{"compound": "the aqueous cleavage of the Si-N bond of Si(OPO(OH)2)(OH)2-NHSiH3 (a cluster model of nitride in phosphoric acid) by acid hydrolysis with H3O⁺", "system": "3 further explicit waters, etchant at 1 mol/L, associative path", "method": "ωB97M-V/SMD//B3LYP-D4", "remark": "this method missed its lab check", "G(product complex) − G(separated reactants) at 25 °C [kJ mol⁻¹]": -48.0}
{"compound": "ethylenediamine-promoted hydrolytic cleavage of the Si–N bond of Si(NH2)3-N(SiH3)2 (a cluster representing silicon nitride) in water", "system": "3 further explicit waters, etchant at 1 mol/L, associative path", "method": "ωB97M-V/C-PCM//B3LYP-D4", "remark": "this method missed its lab check", "G(product complex) − G(separated reactants) at 25 °C [kJ mol⁻¹]": -3.3}
{"compound": "Si-N bond-breaking reaction in wet etching of silicon nitride (modeled as a Si(OH)3-NH2 cluster) by aqueous OH⁻ with N(CH3)4⁺", "system": "3 further explicit waters, etchant at 1 mol/L, its parts already together, associative path", "method": "r²SCAN-D4/SMD//B3LYP-D4", "remark": "this method missed its lab check", "G(product complex) − G(separated reactants) at 25 °C [kJ mol⁻¹]": -66.9}
{"compound": "the aqueous cleavage of the Si-N bond of Si(NH2)2F-NHSiH3 (a cluster model of silicon nitride) by acid hydrolysis with H3O⁺", "system": "6 further explicit waters, etchant at 1 mol/L, associative path", "method": "r²SCAN-D4/SMD//B3LYP-D4", "remark": "this method missed its lab check", "G(product complex) − G(separated reactants) at 25 °C [kJ mol⁻¹]": -106.0}
{"compound": "wet-etch step in which aqueous OH⁻ cleaves the Si-Si dimer bond of SiF-Si on the H-capped nine-atom Si(100) cage representing silicon", "system": "3 further explicit waters, etchant at 1 mol/L, associative path", "method": "LC-ωPBE-D3(BJ)/SMD//B3LYP-D4", "remark": "this method missed its lab check", "G(product complex) − G(separated reactants) at 25 °C [kJ mol⁻¹]": -94.9}
{"compound": "cleavage of the Ge–Si bond by aqueous OH⁻ in the GeH(OH)2-SiH3 cluster model of SiGe", "system": "3 further explicit waters, etchant at 1 mol/L, associative path", "method": "r²SCAN-D4/SMD//B3LYP-D4", "remark": "this method missed its lab check", "G(product complex) − G(separated reactants) at 25 °C [kJ mol⁻¹]": -25.2}
{"compound": "breaking of the Sc-O bond in a cluster model of Sc2O3, Sc(OH)2(H2O)-OSc(OH)2(H2O), on reaction with HF in the aqueous phase", "system": "3 further explicit waters, etchant at 1 mol/L, a path on which the metal first binds the new group", "method": "r²SCAN-D4/SMD//B3LYP-D4", "remark": "this method missed its lab check; includes the metal's uptake of water; the metal may hold too few waters; forms with a further bridge, which can be much lower, were left out", "G(product complex) − G(separated reactants) at 25 °C [kJ mol⁻¹]": -94.8}
{"compound": "aqueous cleavage of the Sn-O bond of Sn(OH)3-OZn(OH)(H2O)2 (a cluster model of an oxide of In, Ga, Zn or Sn, such as IGZO or ITO) by H2O2 (keeping its O-O bond)", "system": "3 further explicit waters, etchant at 1 mol/L, a path on which the metal first binds the new group", "method": "r²SCAN-D4/SMD//B3LYP-D4", "remark": "this method missed its lab check; includes the metal's uptake of water; the metal may hold too few waters; forms with a further bridge, which can be much lower, were left out", "G(product complex) − G(separated reactants) at 25 °C [kJ mol⁻¹]": -67.0}